We ran PBE0-D3(BJ)//ωB97X-D3(BJ) on the ligand-exchange pathway from Hf(C2H5)Cl3 + Zn(C2H5)2 to Hf(C2H5)2Cl2 + Zn(C2H5)Cl in the gas phase (remark: not checked against measurements) and found that its ΔH_rxn at 298 K is 34.4 kJ/mol. We ran LAK on r2SCAN geometries on an In atom (bonded to 5 O; 3.48 Å from the defect) at an O vacancy (charge 0; the missing O was bonded to 1 In and 2 Ga; nearest metals In at 1.5 Å, Ga at 1.6 Å, Ga at 2.4 Å, Zn at 2.7 Å and In at 3.4 Å) in amorphous mixed oxide of indium, gallium and zinc in the atomic proportions 3:1:1 (remark: such values missed their lab check, which had only other elements; a learned potential made the glass) and found that its C_Q (e²qQ/h) of ¹¹⁵In is -232 MHz. We ran r2SCAN on HSE06 geometries on a barium–barium defect pair (Ba_Hf–Ba_Hf) in baddeleyite-type hafnium oxide (charge -1, spin 1/2, about C1 symmetry, nucleus: O with 1 O at 2.01 Å, 2 Hf at 2.01 to 2.32 Å and 2 Ba at 2.45 to 2.57 Å, part of the defect and with the most spin) (remark: this charge is never the stable one) and found that its eQV_zz/h at the ¹⁷O nucleus is -7.85 MHz and its net spin within the atom's Voronoi cell is 0.519 electrons. When an O atom (bonded to 2 Ga and 1 Zn; 3.56 Å from the defect) at an O vacancy (charge +2; the missing O was bonded to 2 Ga and 2 Zn; nearest metals Ga at 2.1 Å, Zn at 2.2 Å, Ga at 2.4 Å, Ga at 3.5 Å and Zn at 3.5 Å) in non-crystalline Ga-Zn oxide of metal composition Ga:Zn = 2:1 is calculated with r2SCAN (remark: such values missed their lab check; a learned potential made the glass; includes a lasting rearrangement of the glass), the ¹⁷O NMR quadrupolar coupling parameter C_Q is 6.22 MHz and the electric field gradient asymmetry parameter is 0.69.